* trigonal CsMo2O8V(10-10) [P-3m1], 9.8 Å thin film: r2SCAN largest spin moment on one atom 0.714 μB